Simulation summary

Calculations on HfTiRuIr (space group F-43m) with r²SCAN yield a formation energy per atom of -0.8 eV atom⁻¹.
With r²SCAN, we obtain for orthorhombic Pd3Cu3Al2 (space group No. 47) an EFG Vzz (Al) of 0.53 ×10²¹ V/m², an aluminum electric field gradient (EFG) asymmetry parameter of 0.42, an unsigned quadrupole coupling constant (QCC) of Al of 1.87 MHz and a highest ν_NQR(Al) of 0.543 MHz.
Calculations on monoclinic HfZrFeGe2 (space group No. 12) with r²SCAN yield a formation energy per atom of -0.6 eV atom⁻¹.
Calculations on tetragonal V2Rh9Al (space group No. 123) with r²SCAN yield an EFG Vzz (V) of 0.30 ×10²¹ V/m², a vanadium electric field gradient (EFG) asymmetry parameter of 0.00, an unsigned quadrupole coupling constant (QCC) of V of 0.377 MHz, a highest ν_NQR(V) of 0.081 MHz, an EFG Vzz (Al) of 0.30 ×10²¹ V/m² and an aluminum electric field gradient (EFG) asymmetry parameter of 0.00.
With r2SCAN+rVV10, we obtain for monoclinic K2MgUTe4 (space group No. 10) a formation energy per atom of -1.2 eV atom⁻¹.
Calculations on cubic Zn3BeS4 (space group No. 215) with r2SCAN+SOC yield a ΔSO of 0.065 eV, a SOC-induced valence-band spin splitting of 0.00 meV and a conduction-band spin splitting of 0.00 meV.
With r2SCAN+rVV10, we obtain for rhombohedral BeTe (space group No. 166) a conduction-band effective mass of 0.38 mₑ.
With r²SCAN, we obtain for tetragonal BeInAlS4 (space group No. 82) an average Bader volume of Be of 2.0 Å3, an average Bader volume of In of 18.2 Å3, an average Bader volume of Al of 5.3 Å3 and an average Bader volume of S of 30.3 Å3.